Simulation summary

Q: What does r²SCAN give for AlSb [F-43m] (+0.75% biaxial strain in the (110) plane)?
A: The minimum optical phonon frequency ω_min at the Γ point (imaginary modes negative) is 308.6 cm^-1, the average electronic part of the relative permittivity is 10.28 and the orientationally averaged refractive index in the long-wavelength limit is 3.207.
In the lab, unstrained AlSb (F-43m) shows a refractive index of 3.4 (approximate). In the lab, unstrained AlSb (cubic, F-43m) shows an electronic permittivity of 10.24.